First-principles data

monoclinic IO₅TaW (#8) by r2SCAN, of the electrons alone → birefringence 0.377, refractive index 2.374
HgMo3Te2Se4 (P-6m2) by r2SCAN, of the electrons alone, at long wavelengths → birefringence 1.310, refractive index 3.738